First-principles data

Calculations on $\mathrm{W_{Hf}}$-$\mathrm{Al_{Zr}}$ in ordered Hf$_{0.5}$Zr$_{0.5}$O$_2$ (space group Pc, #7) (polar orthorhombic phase, Hf and Zr in alternate (001) planes, charge +2, spin 1/2, about C1 symmetry, nucleus: W with 7 O at 1.83 to 2.20 Å, part of the defect, 3.27 Å from the atom with the most spin) with hybrid DFT (HSE06) (remark: transition-metal guests' couplings missed their lab check; the isotropic part lacks core polarization; in a test radical the isotropic part was over 25% off the all-electron value) yield an axial hyperfine parameter b for ¹⁸³W (with A∥ = a + 2b) of 0.19 MHz.